With DFT (PBE), we obtain for a (11-20) slab of Cu2InAlSe4 in P-3m1, trigonal (3.9 Å thick) a computed minimum vertical band gap of 1.894 eV. With r2SCAN+rVV10, we obtain for RhPb2 in I4/mcm a computed electronic band gap of 0.0 eV. As measured, RhPb2 (I4/mcm) has a band gap of 0 eV (C16, a metal, no gap). With DFT (PBE), we obtain for a (101) slab of BaMn2Sb2 in I4/mmm, tetragonal (8.4 Å thick) (remark: not the ground state; doubtful: it includes the strain energy of another functional's geometry) a surface formation energy of 0.6 J m⁻². With DFT (PBE), we obtain for CsRbPtCl6 in F-43m, cubic a directional harmonic mean hole mass ⟨1/mh*⟩⁻¹ of 3.384 m0, a shear modulus (VRH average) of 5.36 GPa, a Hill Young's modulus EH of 13.63 GPa, a highest Γ-point phonon frequency of the simulation cell of 319.4 cm⁻¹, an E_mix (ref. Rb2PtCl6 and Cs2PtCl6, both Fm-3m) of 2.463 meV atom⁻¹ and a Poisson's ratio from the Hill-averaged bulk and shear moduli of 0.271. With DFT (PBE), we obtain for SnO2 in P3221, trigonal a heat of formation of -1.3 eV/atom. In the lab, SnO2 (tetragonal, P42/mnm) shows a formation enthalpy of -580.7 kJ/mol (298 K). With WC, we obtain for a (111) slab of cubic SrF2 (10.0 Å thick) an IP of 7.4 eV. In experiments on SrF2 (Fm-3m), the ionisation energy is 10.96 eV (printed as work function, Fermi energy plus half the gap). Calculations on the (100) surface of Ru2PAs in Pmn21 (4.8 Å film) with DFT (PBE) yield a WF of 4.7 eV. Calculations on a (110) slab of TiCrN2 in P4/mmm, tetragonal (6.3 Å thick) with DFT (PBE) yield a WF of 3.4 eV. Calculations on the (001) surface of MoCo2B4 in Immm (18.5 Å film) with r2SCAN meta-GGA yield a surface formation energy of 2.5 J m⁻². Calculations on a (0001) slab of Au2Ag in P-3m1, trigonal (14.1 Å thick) with r2SCAN+rVV10 (remark: doubtful) yield a WF of 5.0 eV. With DFT-LDA, we obtain for Ga8P7N in Fm-3m (remark: doubtful: it includes the strain energy of another functional's geometry) a heat of formation of 0.0 eV/atom. With DFT (PBE), we obtain for Pb4SOSeTe in P2/m, monoclinic an average bond length from S to its 6 closest atoms of 2.988 Å and an average bond length from O to its 6 closest atoms of 2.852 Å. With r2SCAN meta-GGA, we obtain for Sc substituting for Hf (next to 4 Al, 6 Hf and 2 Zr) in Hf2ZrAl in Pmm2 (1 in 16) a substitutional energy of 0.1 eV. With r2SCAN meta-GGA, we obtain for a (001) slab of HfTa2C3 in I4/mmm, tetragonal (6.7 Å thick) (remark: doubtful: the k-mesh, or the interpolation on it, may be too coarse) a mean density of states in a window of roughly ±0.2 eV centred on EF of 0.222 states/eV per atom. With HSE06@PBE, we obtain for the (001) surface of rock-salt NaBr in Fm-3m (11.8 Å film) a computed electronic band gap of 5.4 eV. Experimentally, bulk NaBr (NaCl structure, Fm-3m) has a band gap of 7.5 eV. With DFT (PBEsol), we obtain for a (111) slab of L12-ordered Fe3Pt (4.2 Å thick) a WF of 4.9 eV.